Calculated properties

scission of CH3* into CH2* and H* on the (011) face of IrSi terminated by Si (axes b < a < c) was studied in rev-vdW-DF2 (remark: not checked against measurements), where its ΔE_rxn (species adsorbed separately) equals 0.60 eV. Within DD-PBE0 on HSE06 geometries, a pair made of a missing Ga atom and a Si-for-Ga substitution in wurtzite GaN (charge 0, spin 1, about C1 symmetry, nucleus: Ga with 4 N at 1.92 to 1.95 Å, 1.92 Å from the atom with the most spin) (remark: the ground state is unsure; the isotropic part lacks core polarization) is found to have a gallium-69 contact hyperfine constant of -49.1 MHz and a dipolar hyperfine coupling T(⁶⁹Ga) (A∥ = A_iso + 2T) of 0.42 MHz. Within PBE0-D3(BJ)//ωB97X-D3(BJ), the gas-phase dissociative electron attachment e⁻ + InCl(NMe2)2 → InCl(NMe2)⁻ + NMe2 (remark: not checked against measurements) is found to have an Eth (thermochemical, 0 K) of -0.41 eV. A Ru-for-Hf substitution in 1T-HfS2 (P-3m1) was studied in DD-RSH-CAM (remark: less sure for a partly filled d or f shell), where its (0/1-) charge transition level above the VBM equals 0.74 eV, its (0/1-) charge transition level below the CBM equals 1.30 eV, its (1-/2-) charge transition level above the VBM equals 1.50 eV and its (1-/2-) charge transition level below the CBM equals 0.55 eV. an isolated pair of neutral Mn and Pd atoms (lowest electronic state found, classical scattering by the repulsive part of the potential, by centre-of-mass energy) was studied in scalar-relativistic LDA (remark: not checked against measurements), where its diffusion cross-section Q⁽¹⁾ at E = 100 eV equals 3.78 Å², its diffusion cross-section Q⁽¹⁾ at E = 300 eV equals 2.42 Å², its diffusion cross-section Q⁽¹⁾ at E = 1000 eV equals 1.37 Å² and its diffusion cross-section Q⁽¹⁾ at E = 3000 eV equals 0.733 Å². The band of the Si-O stretch of OH bonded to Si (mixed with the bend of OH bonded to Si; motion of the slab's own bonds; 5 modes per cell) at the reacting site before the step O-H* + HfCl4 → O-HfCl3* + HCl on α-cristobalite SiO2(101) with 4.9 single silanols per nm² (1.6 nm² cell) was studied in rev-vdW-DF2 (remark: not checked against measurements), where its IR intensity per cell from the dynamic dipole normal to the surface equals 260 km/mol. Within HISS, F on O's site in amorphous In-Ga oxide (In:Ga = 1:1) (Fermi level at the conduction band minimum, against ½F2 and ½O2) (remark: a learned potential made the glass; not checked against measurements; some sites trap no further electrons) is found to have a formation energy standard deviation among defect sites, charge +1 of 0.28 eV. CO2 on CH3-terminated Si(111), all top-layer Si dangling bonds capped by CH3 (coverage 0.87 per nm², reacted: C2H3O2 (with CH3 from the surface, on Si)) was studied in ωB97M-V//r2SCAN+rVV10 (remark: not checked against measurements; other products may be lower), where its adsorption energy with surface reaction, referenced to the gas-phase molecule (exothermic negative) equals -0.63 eV.